At the DFT (LDA) level, As4S5 in P21/m (at 1 GPa) shows a computed lowest direct bandgap of 1.702 eV.
At the PET-OMAD-S (machine-learned potential) level, HfZr2GeO8 in C2/m, No. 12 shows a bulk elastic modulus of 206 GPa.